HSE06 gives an O atom (bonded to 3 Al at 1.83 to 1.90 Å; 2.5 Å from the defect's centre; 1.3 Å into the amorphous Al2O3 from the interface at the N face (000-1) of Al0.25Ga0.75N) at an O vacancy (charge 0; 3.2 Å into the amorphous Al2O3 from the interface at the N face (000-1) of Al0.25Ga0.75N) in a stack of Al0.25Ga0.75N(0001) with an overlayer of Al2O3 (remark: one small model of the interface; the glass has partly ordered) an intrinsic-atomic-orbital (IAO) charge of O (ground state) of -0.88 e.
HSE06 predicts that an O atom (bonded to 2 Si at 1.62 Å with an angle of 152°; 2.0 Å from the defect's centre; 0.1 Å into the amorphous SiO2 from the interface) at a Si dangling bond (backed by two Si and one O) with added F (charge 0; 0.2 Å into the Si from the interface) in a stack of SiO2/Si(001) stack (structure 3) (remark: one small model of the interface) has an intrinsic-atomic-orbital (IAO) charge of O (ground state) of -0.92 e.
HSE06 on HSE06+D3(BJ) geometries predicts that an O atom (bonded to 5 Hf at 2.10 to 2.71 Å; 4.4 Å from the defect's centre; 4.7 Å into the amorphous HfO2 from the interface) at an O vacancy (charge +2; 2.1 Å into the amorphous HfO2 from the interface) in a stack of 1L MoS2 covered by amorphous HfO2 (remark: one small model of the interface) has an intrinsic-atomic-orbital (IAO) charge of O (ground state) of -0.84 e.
HSE06 predicts that an O atom (bonded to 2 Hf at 2.01 to 2.04 Å and 1 Zn at 2.08 Å; 4.9 Å from the defect's centre; 1.4 Å into the amorphous HfO2 from the interface) at an O vacancy (charge 0; 4.4 Å into the amorphous HfO2 from the interface) in a stack of amorphous In3GaZn2O8 capped with amorphous HfO2 (remark: one small model of the interface) has an intrinsic-atomic-orbital (IAO) charge of O (ground state) of -0.89 e.